r2SCAN run on orthorhombic Bi6Pd6Ca (space group Immm, orthorhombic) finished: mean Bader basin volume (Ca) = 14.9 Å³, mean Bader basin volume (Pd) = 19.2 Å³, mean Bader basin volume (Bi) = 26.0 Å³
r2SCAN run on orthorhombic ZnIrMg2 (space group Cmcm, orthorhombic) finished: mean Bader basin volume (Mg) = 6.1 Å³, mean Bader basin volume (Ir) = 36.4 Å³, mean Bader basin volume (Zn) = 17.5 Å³
r2SCAN run on rhombohedral Y8C3NSe4 (space group R-3m, rhombohedral) finished: mean Bader basin volume (Y) = 14.6 Å³, mean Bader basin volume (C) = 21.3 Å³, mean Bader basin volume (N) = 18.9 Å³, mean Bader basin volume (Se) = 29.4 Å³
r2SCAN+rVV10 run on rhombohedral SnPbK2Br6 (space group R3, rhombohedral) finished: mean Bader basin volume (K) = 22.4 Å³, mean Bader basin volume (Pb) = 25.5 Å³, mean Bader basin volume (Sn) = 23.6 Å³, mean Bader basin volume (Br) = 43.0 Å³
r2SCAN+rVV10 run on monoclinic AgSe5 (space group Cc, monoclinic) finished: mean Bader basin volume (Ag) = 21.8 Å³, mean Bader basin volume (Se) = 28.8 Å³
r2SCAN run on GaSn2Ge (space group I-42d) finished: mean Bader basin volume (Ga) = 24.6 Å³, mean Bader basin volume (Sn) = 31.5 Å³, mean Bader basin volume (Ge) = 28.3 Å³
r2SCAN run on monoclinic CoFeSb4 (space group P2/m, monoclinic) finished: mean Bader basin volume (Fe) = 13.0 Å³, mean Bader basin volume (Co) = 13.5 Å³, mean Bader basin volume (Sb) = 23.9 Å³
r2SCAN run on spinel Sc2MnSe4 finished: mean Bader basin volume (Mn) = 15.6 Å³, mean Bader basin volume (Sc) = 10.8 Å³, mean Bader basin volume (Se) = 33.7 Å³
r2SCAN run on orthorhombic Ru2ThP2 (space group Pnma, orthorhombic) finished: mean Bader basin volume (Th) = 19.9 Å³, mean Bader basin volume (Ru) = 16.0 Å³, mean Bader basin volume (P) = 15.1 Å³
r2SCAN+rVV10 run on tetragonal MgRb3I5 (space group I4/mcm, tetragonal) finished: mean Bader basin volume (Rb) = 30.2 Å³, mean Bader basin volume (Mg) = 6.9 Å³, mean Bader basin volume (I) = 57.1 Å³
r2SCAN run on Ta4W3Rh (space group Pmmm) finished: mean Bader basin volume (Ta) = 14.4 Å³, mean Bader basin volume (W) = 18.7 Å³, mean Bader basin volume (Rh) = 18.8 Å³
r2SCAN run on cubic InYb (space group Pm-3m, cubic) finished: mean Bader basin volume (Yb) = 18.8 Å³, mean Bader basin volume (In) = 34.9 Å³
r2SCAN+rVV10 run on rhombohedral SnS2 (space group R-3m, rhombohedral) finished: mean Bader basin volume (Sn) = 14.3 Å³, mean Bader basin volume (S) = 30.1 Å³
r2SCAN+U run on monoclinic IrPuRbO6 (space group C2/m, monoclinic) finished: mean Bader basin volume (Rb) = 30.2 Å³, mean Bader basin volume (Pu) = 14.8 Å³, mean Bader basin volume (Ir) = 10.8 Å³, mean Bader basin volume (O) = 15.4 Å³
r2SCAN run on tetragonal SnAuTi2 (space group P4/mmm, tetragonal) finished: mean Bader basin volume (Ti) = 12.1 Å³, mean Bader basin volume (Au) = 25.1 Å³, mean Bader basin volume (Sn) = 22.7 Å³
r2SCAN run on MoB2 (space group P63/mmc) finished: mean Bader basin volume (Mo) = 12.1 Å³, mean Bader basin volume (B) = 7.6 Å³
r2SCAN+rVV10 run on monoclinic C12H12CuN10O2 (space group P21/c, monoclinic) finished: mean Bader basin volume (Cu) = 9.7 Å³, mean Bader basin volume (C) = 9.8 Å³, mean Bader basin volume (O) = 18.4 Å³, mean Bader basin volume (N) = 12.7 Å³, mean Bader basin volume (H) = 4.7 Å³
r2SCAN run on tetragonal MnRb2H5 (space group P4/mmm, tetragonal) finished: mean Bader basin volume (Rb) = 28.3 Å³, mean Bader basin volume (Mn) = 11.9 Å³, mean Bader basin volume (H) = 12.6 Å³
r2SCAN run on orthorhombic Ga2AuMg6 (space group Immm, orthorhombic) finished: mean Bader basin volume (Mg) = 8.3 Å³, mean Bader basin volume (Au) = 50.3 Å³, mean Bader basin volume (Ga) = 49.8 Å³
r2SCAN+rVV10 run on triclinic C14H7Cl2FN2O3 (space group P-1, triclinic) finished: mean Bader basin volume (C) = 9.0 Å³, mean Bader basin volume (H) = 5.6 Å³, mean Bader basin volume (O) = 16.3 Å³, mean Bader basin volume (N) = 13.9 Å³, mean Bader basin volume (Cl) = 30.8 Å³, mean Bader basin volume (F) = 13.9 Å³
r2SCAN run on itsiite (CaBa2Si4B2O14) finished: mean Bader basin volume (Ba) = 25.2 Å³, mean Bader basin volume (Ca) = 11.9 Å³, mean Bader basin volume (Si) = 2.8 Å³, mean Bader basin volume (B) = 1.2 Å³, mean Bader basin volume (O) = 16.0 Å³
r2SCAN run on monoclinic SnGaPtCa (space group C2/m, monoclinic) finished: mean Bader basin volume (Ca) = 13.7 Å³, mean Bader basin volume (Pt) = 26.3 Å³, mean Bader basin volume (Ga) = 18.7 Å³, mean Bader basin volume (Sn) = 24.7 Å³
r2SCAN run on tetragonal Pd2ScCa2 (space group P4/mbm, tetragonal) finished: mean Bader basin volume (Ca) = 14.7 Å³, mean Bader basin volume (Sc) = 21.1 Å³, mean Bader basin volume (Pd) = 32.8 Å³
r2SCAN run on tetragonal Mn2CeGe2 (space group I4/mmm, tetragonal) finished: mean Bader basin volume (Ce) = 21.4 Å³, mean Bader basin volume (Mn) = 14.3 Å³, mean Bader basin volume (Ge) = 22.6 Å³
r2SCAN run on orthorhombic SnCuMn2Ge (space group Pmma, orthorhombic) finished: mean Bader basin volume (Mn) = 12.1 Å³, mean Bader basin volume (Cu) = 14.3 Å³, mean Bader basin volume (Sn) = 22.2 Å³, mean Bader basin volume (Ge) = 19.5 Å³
r2SCAN+rVV10 run on triclinic C14H26N2O10 (space group P1, triclinic) finished: mean Bader basin volume (C) = 7.0 Å³, mean Bader basin volume (H) = 4.9 Å³, mean Bader basin volume (O) = 16.9 Å³, mean Bader basin volume (N) = 8.4 Å³
r2SCAN+U run on Cs2Ni3PdF12 (space group R-3m) finished: mean Bader basin volume (Cs) = 37.2 Å³, mean Bader basin volume (Ni) = 8.6 Å³, mean Bader basin volume (Pd) = 10.6 Å³, mean Bader basin volume (F) = 14.0 Å³
r2SCAN run on Ti2NbSi6 (space group C222) finished: mean Bader basin volume (Ti) = 9.7 Å³, mean Bader basin volume (Nb) = 13.8 Å³, mean Bader basin volume (Si) = 15.7 Å³
r2SCAN run on TaPd5Al4 (space group P4/mmm) finished: mean Bader basin volume (Ta) = 15.5 Å³, mean Bader basin volume (Pd) = 20.9 Å³, mean Bader basin volume (Al) = 6.4 Å³
r2SCAN run on monoclinic CuBaSi2P3 (space group P21/m, monoclinic) finished: mean Bader basin volume (Ba) = 27.4 Å³, mean Bader basin volume (Cu) = 14.4 Å³, mean Bader basin volume (Si) = 10.8 Å³, mean Bader basin volume (P) = 29.8 Å³
r2SCAN+U run on BaCoRuO5 (space group P-1) finished: mean Bader basin volume (Ba) = 21.7 Å³, mean Bader basin volume (Co) = 9.5 Å³, mean Bader basin volume (Ru) = 9.8 Å³, mean Bader basin volume (O) = 12.6 Å³
r2SCAN+rVV10 run on monoclinic La6SbAs2S3 (space group C2/m, monoclinic) finished: mean Bader basin volume (La) = 23.1 Å³, mean Bader basin volume (Sb) = 40.1 Å³, mean Bader basin volume (As) = 34.8 Å³, mean Bader basin volume (S) = 29.9 Å³